Computed values

Q: What does r2SCAN on an unrelaxed geometry taken from a crystal give for gaseous Sc(C5H4SiMe3)3 (C5H4SiMe3 has SMILES C[Si](C)(C)c1cc[cH-]c1) (from the crystal with space group Pbca, 8 formula units per primitive cell, hypothetical packing copied from the Lu analogue)?
A: The energy of the S = 1 state relative to the S = 0 state is 186 kJ/mol.